Q: What does DFT-PBE give for SrBaOSe in P4/mmm?
A: The formation energy is -2.05 eV/atom.

Measurements on WO3 (P21/c) find a formation enthalpy of -201.45 kcal/mol (298 K, yellow form).
Task: estimate the DFT-r2SCAN result for tetragonal WO3 in P4/ncc.
Answer: formation energy -2.31 eV/atom

Q: What does DFT-PBE give for In$_2$CO in P$\bar{6}$m2?
A: The formation energy is -0.07 eV/atom.

Q: What does RPBE give for Ga$_2$Ta$_3$ in P4/mbm (remark: doubtful: it includes the strain energy of another functional's geometry)?
A: The formation energy is -0.23 eV/atom.

In experiments on CuAu (phase not stated), the formation enthalpy is -4.46 kcal/mol (298.15 K).
Task: estimate the DFT (LDA) result for CuAu in Pm$\bar{3}$m (remark: doubtful: it includes the strain energy of another functional's geometry).
Answer: formation energy 0.01 eV/atom

Q: What does DFT-PBE give for AlGa$_3$N$_3$P in P3m1?
A: The formation energy is -0.37 eV/atom.

Q: What does DFT (LDA) give for BiAg$_3$ in Pmm2 (remark: doubtful: it includes the strain energy of another functional's geometry)?
A: The formation energy is 0.16 eV/atom.

Experiment gives NiTe2 (P-3m1) a formation enthalpy of -21 kcal/mol (298 K).
Q: What does DFT (LDA) give for 1T-NiTe2 in P-3m1?
A: The formation energy is -0.23 eV/atom.

Q: What does DFT-PBE give for AlB3N2Sb2 in P3m1 (remark: doubtful: it includes the strain energy of another functional's geometry)?
A: The formation energy is 0.31 eV/atom.

Task: estimate the DFT (LDA) result for ordered Ge$_{0.5}$Si$_{0.5}$O$_2$ in P6$_3$mc (remark: doubtful: it includes the strain energy of another functional's geometry).
Answer: formation energy -2.43 eV/atom

Q: What does PET-OMat-S (machine-learned potential) give for SrCaLi$_2$H$_6$ in P4/mmm?
A: The formation energy is -0.51 eV/atom.

Q: What does MACE-MPA-0 (machine-learned potential) give for BaCaYAsO6 in F-43m?
A: The formation energy is -2.66 eV/atom.

Q: What does AM05 give for IrRh$_4$Fe$_5$ in P4/m (remark: doubtful: it includes the strain energy of another functional's geometry)?
A: The formation energy is 0.07 eV/atom.

Q: What does RPBE give for Ca2AuInO4 in P4/mmm?
A: The formation energy is -1.53 eV/atom.

Task: estimate the DFT-r2SCAN result for TiSi$_2$O$_6$ in C222.
Answer: formation energy -3.06 eV/atom

Q: What does SevenNet-l3i5 (machine-learned potential) give for HfNb2N3 in P-3m1?
A: The formation energy is -1.22 eV/atom.